Within PBE0-D3(BJ), the gas-phase reaction MoHF5 → MoF4 + HF (remark: not checked against measurements) is found to have a heat of reaction at 298 K (ΔH, negative if exothermic) of -53.4 kJ/mol and a reaction entropy at 298 K and 1 bar of 165 J/(mol K).
Within ωB97M-V//PBE0-D3(BJ), the gas-phase reaction Co(tmeda)Cl2 → Co(tmeda)Cl + Cl (tmeda: tetramethylethylenediamine) (remark: not checked against measurements) is found to have a ΔH_rxn at 298 K of 418.0 kJ/mol.
Within PBE0-D3(BJ)//ωB97X-D3(BJ), the gas-phase oxidative addition MoCp2 + H2O → MoHCp2(OH) (remark: the same calculation in ωB97M-V missed its lab check on transition metals' reaction enthalpies) is found to have a heat of reaction ΔH at 298 K of -67.3 kJ/mol.
the homogeneous gas-phase silylation step ScBr3 + SiH2Cl2 → Sc(SiHCl2)Br2 + HBr was studied in r2SCAN-D4//ωB97X-D3(BJ) (remark: not checked against measurements), where its heat of reaction ΔH at 298 K equals 154.2 kJ/mol.
Within PW6B95-D3(BJ)//ωB97X-D3(BJ), the gas-phase reaction CH3C(O)OH + Si(OH)3(Si(OH)3) → SiH(OH)3 + Si(OH)3(OC(O)(CH3)) (second reactant: a molecular model of an oxygen vacancy, which is an Si-Si bond; surface modeled: silica) (remark: not checked against measurements) is found to have a heat of reaction ΔH at 298 K of -130.3 kJ/mol.
Within CCSD(T)//PBE0-D3(BJ), the gas-phase reaction Ti(CH3)Cl3 → Ti(CH3)Cl2 + Cl (remark: not checked against measurements) is found to have a ΔH_rxn at 298 K of 413.5 kJ/mol.
Within r2SCAN-D4//PBE0-D3(BJ), the gas-phase reaction Si(NMe2)3(NEtMe) → SiH(NMe2)3 + MeN=CHMe (remark: not checked against measurements) is found to have a heat of reaction at 298 K (ΔH, negative if exothermic) of 143.9 kJ/mol.
the gas-phase oxidative-addition pathway from Ru(C6H6) + NH3 to RuH(C6H6)(NH2) was studied in PBE0-D3(BJ)//ωB97X-D3(BJ) (ωB97X-V for some structures) (remark: the same calculation in ωB97M-V missed its lab check on transition metals' reaction enthalpies), where its heat of reaction ΔH at 298 K equals -156.1 kJ/mol.
the gas-phase reaction N2H4 → 2 NH2 was studied in ωB97M(2)//PBE0-D3(BJ) (remark: not checked against measurements), where its ΔH_rxn at 298 K equals 279.1 kJ/mol.
the gas-phase ligand exchange Sn(N(CH3)2)4 + AlH3 → SnH(N(CH3)2)3 + AlH2(N(CH3)2) was studied in ωB97M-V//ωB97X-D3(BJ) (remark: not checked against measurements), where its heat of reaction ΔH at 298 K equals -95.3 kJ/mol, its Gibbs free energy of reaction at 100 °C and 1 bar equals -108.3 kJ/mol, its Gibbs free energy of reaction at 200 °C and 1 bar equals -112.6 kJ/mol, its Gibbs free energy of reaction at 300 °C and 1 bar equals -117.1 kJ/mol and its Gibbs free energy of reaction at 400 °C and 1 bar equals -121.6 kJ/mol.
Within PBE0-D3(BJ)//ωB97X-D3(BJ), the gas-phase reaction CH3CH2OH + cyclo[OSiH2OSiH2OSiH2] → CH3CH2OSiH2OSiH2OSiH2OH (second reactant: a molecular model of a siloxane ring of three Si; surface modeled: silica) (remark: not checked against measurements) is found to have a heat of reaction ΔH at 298 K of -32.7 kJ/mol.
the gas-phase reaction Sb(OEt)3 → SbH(OEt)2 + MeCHO was studied in CCSD(T)//PBE0-D3(BJ) (remark: not checked against measurements), where its heat of reaction at 298 K (ΔH, negative if exothermic) equals 120.1 kJ/mol.